Calculated properties

When CClN in Pmmn (at 3 GPa) is calculated with G0W0+BSE (remark: doubtful: the result may have an error that comes from the set-up or the analysis), the ground-state direct-exciton binding energy is 2.925 eV and the excitation energy of the lowest-lying bright excitonic state is 6.982 eV.